| Crystal | System | Method | Remark | Result |
|---|---|---|---|---|
| SiO adsorbed on Si-terminated tetragonal MoSi2(112) precovered with 14.5 O per nm² | 1.24 nm² cell | r2SCAN+rVV10//rev-vdW-DF2 | the same calculation in rev-vdW-DF2 missed its lab check on clean surfaces; the surface itself rearranges; the layer rearranges into a higher form than its reference, and a lower one may exist; the layer has a lower arrangement that the search missed; may include a further rebuilding of the surface | ΔE_ads (negative for stable adsorption) -1.76 eV; ΔΔE_ads vs. clean surface (positive = weaker binding) 1.04 eV |
| the aqueous cleavage of the Ge-Si bond of Ge(GeH3)(SiH3)(OH)-SiH3 (a cluster model of SiGe) by water | 3 further explicit waters, in pure water, direct path with no adduct | LC-ωPBE-D3(BJ)/SMD//B3LYP-D4 | this method missed its lab check; the change with temperature is unreliable; ωB97M-V's barriers for Ge and SiGe are far above those from measured etch rates | log10 of the pseudo-first-order Eyring rate constant per bond in s⁻¹ at 80 °C in pure water -14.5; log10 of the pseudo-first-order Eyring rate constant per bond in s⁻¹ at 160 °C in pure water -10.9 |